cubic MnPd2Pb [Fm-3m], constrained to the MnPd2Sn lattice
functional: r2SCAN+rVV10
net magnetic moment μ: 1.09 Bohr magnetons per atom

hexagonal ThTl2F6 [P-62m]
functional: r²SCAN
remark: doubtful
hole effective mass mh* harmonically averaged over directions: 1.557 m_e

orthorhombic W2AuPd3 [Pmm2], +2.4% uniaxial strain parallel to [001]
functional: MS-PBEl
calculated Eg: 0.00 eV

Ba2LaO3F [P4/nmm]
functional: HSEsol
effective mass of electrons: 0.73 m_e